Crystal  Case  Functional  Remark  Rh-O distance in the transition state (breaking bond) [Å]  Net Bader charge on the adsorbate in the transition state [e]  Zero-point correction to the forward barrier [eV]
Rh(acac)3* → Rh(acac)2* + acac* on CO-modified Rh(111) (CO coverage 5.7 nm⁻²)  1.57 nm² cell, acac: acetylacetonate  rev-vdW-DF2  the saddle has no imaginary mode on a rigid slab; DFT didn't follow the whole path  2.30  -0.14  -0.03